Computed values

* MgVO3 [Cmcm], Fe substituting for V, 1 in 8: DD-PBE0 calculated largest eigenvalue gap in the neighborhood of the Fermi level 2.290 eV, total spin moment per cell 11 μB, maximum spin magnetic moment on a single atom 3.818 μB